[revPBE] Sn4In3SbSe10 (Pm): average DOS within approximately ±0.4 eV of the Fermi level = 0.258 states/eV per atom
[PBE] CoCdAs (P4/nmm), (100)-oriented surface, 6.0 Å film: work function Φ = 4.34 eV
[AM05] Mn3Zn2Al (P4/mmm) (remark: doubtful: it includes the strain energy of another functional's geometry): formation energy = 0.01 eV atom⁻¹
[PBEsol] kesterite-type Cu2ZnSiSe4, point defect Zn_Cu[0] (site 2 of 2), 32-atom cell: average outward relaxation of the first-neighbor shell around the defect = 0.059 Å, largest displacement of a host atom = 0.068 Å
[HSE06+D3(BJ)] InSe (R3m), 2D slab, 3 layers: ionization potential = 5.88 eV
[MACE-MPA-0 (machine-learned potential)] MgNi2P (Pnma), (100)-oriented surface, 16.0 Å film: surface formation energy = 1.51 J m-2
[PBE] orthorhombic NiSi (Pnma), (100)-oriented surface, 5.2 Å film: average distance from each atom to its closest neighbor = 2.284 Å, geometric slab thickness excluding atomic radii = 4.236 Å, minimum interatomic distance = 2.271 Å
[r2SCAN] C11b CuZr2, (001)-oriented surface, 5.5 Å film: surface formation energy = 2.19 J m-2